Computed values

compound & symmetry & case & method & remark & result \\
\hline
dinickel orthosilicate spinel & - & - & TASK & - & net moment 0.57 μB per atom \\
Ge2MgSSe2 & P-3m1 & - & PBEsol & - & energy of formation -0.56 eV per atom \\
Cs2PtF6 & P-3m1 & +1.5% shear strain between [1-100] and [11-20] & r2SCAN & - & computed band gap 3.11 eV \\
Ta2Ni2GeSi & Pmc2_1 & - & r2SCAN & - & lattice constant a 3.704 Å; lattice constant b 7.086 Å; lattice constant c 6.224 Å; density 11.79 g/cm³; mean distance to the nearest neighbour 2.413 Å \\
MoCrGaC & P-3m1 & - & PBEsol & - & volume 11.9 Å³ per atom \\
Ni3O8 & R-3 & - & PBEsol & - & volume 9.0 Å³ per atom \\
SnAu2SbBi2 & Cm & at 3 GPa & HSE06 & doubtful: it relaxed to a cell whose proportions differ from the given one's by over 8% & volume 26.4 Å³ per atom \\
Hf3Ti3CoSeS & P-6 & - & TM & - & density of states within about 0.2 eV of the Fermi level 0.608 states/eV per atom \\
Cs3AuGe4 & Pmmn & +2.4% biaxial strain parallel to (001) & PBEsol+D3 & - & computed band gap 0.91 eV \\
WReSeS3 & - & sheet, +2% uniaxial strain along a shortest lattice vector, other dimensions held & TASK & doubtful & work function 3.89 eV \\
HfO3 & Cmcm & +1% biaxial strain parallel to (010) & DD-RSH-CAM & - & computed band gap 7.26 eV \\
MnPd3Ni4 & I4/mmm & - & HISS & - & density of states within about 0.2 eV of the Fermi level 0.251 states/eV per atom; spin polarisation near the Fermi level -10.59 %; largest spin moment on one atom 4.474 μB \\